compound & space group & system & method & remark & surface energy per unit area [J m⁻²] \\
\hline
orthorhombic Zn₂SbN₃ & Imm2 & (501)-oriented surface & r²SCAN+rVV10 & - & 1.77 \\
Zr3Ir3SiP2 & P-62m & (11-20) surface & DFT (PBEsol) & - & 2.21 \\
monoclinic BeV₂O₄ & P2₁/c & (110)-oriented surface & r²SCAN+U & - & 1.63 \\
LaI2F & I4/m & (310) surface & r²SCAN+rVV10 & - & 0.09 \\
Ir3Ge7 & Im-3m & (211) surface & DFT (r2SCAN) & - & 0.94 \\
cubic LiYCuAl & F4̄3m & (111)-oriented surface & DFT (r2SCAN) & - & 1.23 \\
alpha-MoSi₂ & - & (001)-oriented surface & DFT (r2SCAN) & - & 2.46 \\
orthorhombic NaLiS & Pnma & (101)-oriented surface & DFT (r2SCAN) & - & 0.54 \\
tetragonal RbHf₂N₃ & I4/mmm & (101)-oriented surface & DFT (r2SCAN) & may be polar & 1.49 \\
MgPtSi & P-62m & (11-21) surface & DFT (r2SCAN) & - & 1.02 \\
orthorhombic Sm₃BCN₄ & Imm2 & (010)-oriented surface & DFT (r2SCAN) & - & 1.61 \\
Mn5Co24 & I-43m & (211) surface & DFT (r2SCAN) & - & 2.42 \\